Simulation summary

According to r2SCAN+rVV10, SiH$_2$I$_2$ on hydroxylated α-quartz SiO$_2$(0001) with 9.7 geminal (Q2) silanols per nm² (molecular adsorption, coverage 0.70 nm⁻²) (remark: this method missed its lab check) has an adsorption energy (negative if bound) of -0.46 eV.

At the rev-vdW-DF2//r2SCAN+rVV10 level, benzotriazole adsorbed on amorphous Al2O3 with 7.2 OH per nm² (coverage 0.90 per nm², intact) (remark: not checked against measurements; one small patch, and a learned potential made the glass; the surface is metastable, as it has a lower form) shows an adsorption energy (negative if bound) of -1.40 eV.

At the HSE06-D3//r2SCAN+rVV10 level, PCl3 adsorbed on hydroxylated monoclinic HfO2(-111), with 2.3 terminal OH and 2.3 bridging OH per nm² (coverage 0.76 per nm², intact) (remark: not checked against measurements; at best metastable, as a reacted form is lower in r2SCAN+rVV10) shows an adsorption energy (negative if bound) of -0.99 eV.

At the HSE06-D3//r2SCAN+rVV10 level, Mo(NMe2)4 adsorbed on Si(100)-(2×1), with one Cl on each dimer atom (molecular adsorption, coverage 0.85 nm⁻²) (remark: not checked against measurements; the program warned about an electronic state; the gap nearly closes, so it's sensitive to the cell and method) shows an adsorption energy (negative if bound) of -0.87 eV.